NiSbS3 [C2/m] by DFT-r2SCAN → mean atomic volume 21 Å3/atom
Mg$_2$CuZn [Cmcm, orthorhombic] by DFT-r2SCAN → mean atomic volume 17 Å3/atom
MnIn31Sn16Se16 [P2] by r2SCAN+rVV10 → mean atomic volume 32 Å3/atom
Nb$_3$CP [Cmcm, orthorhombic] by DFT-r2SCAN → mean atomic volume 14 Å3/atom